Simulation summary

| formula | space group | system | functional | remark | result |
|---|---|---|---|---|---|
| tetragonal BaSr3Zn2 | P4mm, No. 99 | - | HSE06 | doubtful: it includes the strain energy of another functional's geometry | energy of formation -0.10 eV per atom |
| Sr2IrCd | Cm | +1.5% biaxial strain in the (001) plane | MACE-MPA-0 (machine-learned potential) | - | energy relative to the unstrained cell 4.285 meV/atom; mean in-plane stress, positive in tension 1.227 GPa |
| BaAuIn3 | I4mm | +1% biaxial strain in the (110) plane | PET-MAD-S 1.6 (machine-learned potential) | - | lowest optical phonon at the zone centre (negative if imaginary) 46.76 cm⁻¹ |
| La3AlO | Pm-3m | - | PBEsol | without LO-TO splitting | top optical phonon 370 cm⁻¹ |
| cubic Co2FeAl | Fm-3m, No. 225 | - | r2SCAN | without LO-TO splitting | top optical phonon 362 cm⁻¹ |
| rhombohedral LiCa2AgF6 | R3, No. 146 | - | r2SCAN | - | density 3.645 g/cm³; mean distance to the nearest neighbour 2.149 Å; lattice constant a 5.696 Å; lattice constant c 15.03 Å; mean distance from the F site to its 4 nearest neighbours 2.282 Å |
| KTlS2 | I4/mcm | - | r2SCAN | - | density 4.834 g/cm³; mean distance to the nearest neighbour 2.773 Å; lattice constant a 7.816 Å; lattice constant c 6.919 Å; mean distance from S to its 2 nearest neighbours 2.573 Å |
| monoclinic MgZn4Te2Se3 | Cm, No. 8 | - | PBEsol+D3 | doubtful: it includes the strain energy of another functional's geometry | energy of formation -0.61 eV per atom |